Calculated properties

Ga-Zn-O in the amorphous phase (Ga:Zn at. ratio 2:1), O atom (bonded to 2 Ga and 1 Zn at 1.81 to 1.97 Å), melt-quench model no. 7, without defects | HSE06 on r²SCAN geometries (remark: such values missed their lab check; a learned potential made the glass) | quadrupole coupling C_Q of ¹⁷O: 5.98 MHz
In-Ga-O in the amorphous phase (In:Ga at. ratio 2:1), O atom (bonded to 2 In and 2 Ga at 1.91 to 2.42 Å), melt-quench model no. 4, without defects | r2SCAN (remark: such values missed their lab check; a learned potential made the glass) | quadrupole coupling C_Q of ¹⁷O: 3.10 MHz | field-gradient asymmetry η: 0.76
amorphous 1:4:1 indium-gallium-zinc oxide, O atom (bonded to 3 Ga; 3.80 Å from the defect) at an O vacancy (charge 0; the missing O was bonded to 2 Ga; nearest metals Ga at 1.7 Å, Ga at 1.7 Å, Zn at 2.7 Å, Ga at 2.9 Å and Zn at 3.1 Å) | HSE06 on r²SCAN geometries (remark: such values missed their lab check; a learned potential made the glass) | quadrupole coupling C_Q of ¹⁷O: 5.26 MHz
amorphous 2:3:1 indium-gallium-zinc oxide, O atom (bonded to 1 In and 2 Ga; 2.71 Å from the defect) at interstitial H (charge -1; as a hydroxyl; nearest metals Ga at 2.3 Å, In at 2.7 Å, In at 2.8 Å, In at 3.1 Å and Ga at 3.2 Å) | HSE06 on r²SCAN geometries (remark: such values missed their lab check; a learned potential made the glass; it may ionize in a larger cell; metals trap two of the electrons, and in HSE06 such forms are almost never as stable as charge +1) | quadrupole coupling C_Q of ¹⁷O: 6.26 MHz
In-Zn-O in the amorphous phase (In:Zn at. ratio 2:1), O atom (bonded to 1 In and 3 Zn; 2.64 Å from the defect) at two interstitial H from a split H2 (charge 0; as one H on metal and a hydroxyl; the metals nearest to either H are Zn at 1.7 Å, In at 2.1 Å, In at 2.6 Å, In at 2.8 Å and In at 2.9 Å) | LAK on r²SCAN geometries (remark: such values missed their lab check; a learned potential made the glass) | quadrupole coupling C_Q of ¹⁷O: -1.35 MHz
amorphous 2:1:2 indium-gallium-zinc oxide, O atom (bonded to 2 In and 1 Zn; to 2 In, 1 Ga and 1 Zn without the defect; 3.11 Å from the defect) at interstitial H (charge -1; as H on metal; nearest metals Ga at 1.6 Å, Ga at 1.9 Å, Zn at 3.1 Å, In at 3.1 Å and Ga at 3.4 Å) | LAK on r²SCAN geometries (remark: such values missed their lab check; a learned potential made the glass; usually not the lowest form at this charge; includes a lasting rearrangement of the glass) | quadrupole coupling C_Q of ¹⁷O: 4.28 MHz
amorphous In-Zn oxide (In:Zn = 1:3), O atom (bonded to 1 In and 3 Zn at 1.93 to 2.25 Å), defect-free, quenched sample 7 | HSE06 on r²SCAN geometries (remark: such values missed their lab check; a learned potential made the glass) | quadrupole coupling C_Q of ¹⁷O: -0.77 MHz
In-Zn-O in the amorphous phase (In:Zn at. ratio 1:1), O atom (bonded to 3 In and 1 Zn; 3.23 Å from the defect) at an O vacancy (charge 0; the missing O was bonded to 1 In and 3 Zn; nearest metals In at 1.9 Å, Zn at 2.0 Å, Zn at 2.3 Å, Zn at 2.4 Å and In at 2.9 Å) | HSE06 on r²SCAN geometries (remark: such values missed their lab check; a learned potential made the glass; it may ionize in a larger cell) | quadrupole coupling C_Q of ¹⁷O: 4.13 MHz
amorphous 3:2:1 indium-gallium-zinc oxide, O atom (bonded to 3 In and 1 Zn; 2.53 Å from the defect) at an O vacancy holding two H (charge +2; as one H on metal and a hydroxyl; the missing O was bonded to 2 In and 1 Ga; nearest metals In at 2.0 Å, In at 2.1 Å, Ga at 2.8 Å, Ga at 3.0 Å and Ga at 3.4 Å) | HSE06 on r²SCAN geometries (remark: such values missed their lab check; a learned potential made the glass) | quadrupole coupling C_Q of ¹⁷O: 2.94 MHz
In-Zn-O in the amorphous phase (In:Zn at. ratio 1:5), O atom (bonded to 4 Zn; 3.03 Å from the defect) at interstitial H (charge -1; as a hydroxyl; nearest metals Zn at 2.4 Å, Zn at 2.6 Å, Zn at 2.7 Å, Zn at 2.9 Å and Zn at 3.0 Å) | LAK on r²SCAN geometries (remark: such values missed their lab check; a learned potential made the glass; it may ionize in a larger cell; metals trap two of the electrons, and in HSE06 such forms are almost never as stable as charge +1) | quadrupole coupling C_Q of ¹⁷O: -2.13 MHz
amorphous 5:1:3 indium-gallium-zinc oxide, O atom (bonded to 1 In, 1 Ga and 2 Zn at 1.86 to 2.16 Å), melt-quench model no. 5, without defects | r2SCAN (remark: such values missed their lab check; a learned potential made the glass) | quadrupole coupling C_Q of ¹⁷O: -2.06 MHz | field-gradient asymmetry η: 0.72
Ga-Zn-O in the amorphous phase (Ga:Zn at. ratio 1:2), O atom (bonded to 1 Ga and 3 Zn; 3.29 Å from the defect) at an O vacancy (charge 0; the missing O was bonded to 1 Ga and 3 Zn; nearest metals Zn at 1.4 Å, Ga at 1.7 Å, Zn at 2.5 Å, Zn at 2.7 Å and Zn at 2.8 Å) | HSE06 on r²SCAN geometries (remark: such values missed their lab check; a learned potential made the glass; the sign means little, as η is near 1) | quadrupole coupling C_Q of ¹⁷O: -2.49 MHz